Simulation summary

## Cd3ZnS2TeSe in Pm, 1 + 1 superlattice
PBE results
average nearest-neighbor distance around Se (CN = 4): 2.654 Å
average nearest-neighbor distance around Te (CN = 4): 2.751 Å